First-principles data

With PBE0-D3(BJ)/SMD//B3LYP-D4 with no outer waters, we obtain for the aqueous conversion of [Co(C2H4NO2)2(H2O)2] (octahedral, quartet, ligand bound by 2 amine N and 2 carboxyl O) to [Co(C2H4NO2)2(H2O)3] (octahedral, quartet, ligand bound by 2 amine N and 1 carboxyl O) (balanced by liquid water; ligand, in any protonation state: glycinate) (remark: not checked against measurements) a standard Gibbs energy difference (products − reactants) at 25 °C of 26.1 kJ mol⁻¹.

With ωB97M-V/SMD//B3LYP-D4 with 12 explicit outer waters and a learned potential's vibrations, we obtain for the aqueous conversion of [TiO(C2O4)(OH)2]²⁻ (square pyramidal, singlet, ligand bound by 2 carboxyl O) to [Ti(C2O4)(OH)4]²⁻ (octahedral, singlet, ligand bound by 2 carboxyl O) (balanced by liquid water; ligand, in any protonation state: oxalate) (remark: not checked against measurements; unsure by about 10 kJ/mol) a standard Gibbs energy difference (products − reactants) at 25 °C of 13.0 kJ mol⁻¹.

Calculations on the aqueous conversion of [VO2(C2H4NO2)(H2O)] (distorted trigonal bipyramidal, singlet, ligand bound by 1 amine N and 1 carboxyl O) to [VO2(C2H5NO2)(OH)] (tetrahedral, singlet, ligand bound by 1 carboxyl O, protonated at amine N) (balanced by liquid water; ligand, in any protonation state: glycinate) with LC-ωPBE-D3(BJ)/SMD//B3LYP-D4 with no outer waters (remark: not checked against measurements) yield a standard Gibbs energy difference (products − reactants) at 25 °C of -0.9 kJ mol⁻¹.

Calculations on the coordination change from octahedral [InCl3(OH)(H2O)2]⁻ to trigonal bipyramidal [InCl3(OH)(H2O)]⁻ in aqueous medium (spin multiplicity 1 for both) (equation balanced using liquid H2O) with ωB97M-V/SMD//B3LYP-D4 with 12 explicit outer waters and a learned potential's vibrations (remark: not checked against measurements; unsure by about 10 kJ/mol) yield a standard Gibbs energy difference (products − reactants) at 25 °C of 2.0 kJ mol⁻¹.